Compound	Space group	Case	Method	Remark	Result	lab value
Zr₃Bi₂Sb	#63	-	r2SCAN+rVV10	-	compression modulus 97 GPa	-
barium zincate (BaZnO₂)	#152	-	DD-RSH-CAM with spin-orbit coupling	-	calculated Eg^dir − Eg (DD-RSH-CAM) 0.02 eV	-
In₅As₃S₃	#25	temperature: 300	r²SCAN	-	lattice contribution to the thermal conductivity at 300 K (directional average, single isotope per element, r2SCAN + BTE) 5.27 W/mK; Γ_4ph/Γ_total of heat-carrying phonons at 300 K (r2SCAN, BTE) 26.9 %; phonon mean free path at 50% cumulative lattice thermal conductivity at 300 K (BTE, r2SCAN) 115.9 nm	-
SrIn	#43	-	r²SCAN	-	atomic volume 34.4 Å3/atom	-
CuPO₄	#15	-	r2SCAN+U	-	calculated E_gap 0.96 eV	-
HoFe₂B₂	#139	-	r²SCAN	-	D_calc 8.57 g/cm^3; energy relative to competing phases 44 meV atom⁻¹; total density of states (TDOS) at EF 0.29 per eV per atom	-
double perovskite La₂CoIrO₆	-	(111)-oriented surface	r²SCAN	-	surface energy 1.37 J/m^2	-
Ho3Sc2S7	Cm	-	GGA-PBEsol	4f moments left out	net spin moment 0.00 μB per atom	-
tin telluride (SnTe)	#62	-	HSE	-	calculated lowest direct bandgap 0.95 eV	SnTe (NaCl type, Fm-3m): band gap 0.18 eV (at L)
NbV2C	Cmmm	-	r²SCAN	-	net spin moment 0.00 μB per atom	-
NaNi4As3	P4/mmm	-	r²SCAN	-	shear modulus μ 39 GPa; Young's modulus E 103 GPa	-
CdZn3Se4	P-43m	-	a model fitted to full electron-phonon transport (PBEsol, on bands fitted to HSE06's, with spin-orbit coupling)	-	highest direction-averaged hole power factor (PF), modeled by a fit to full matrix elements 9.2 μW/(cm K²)	-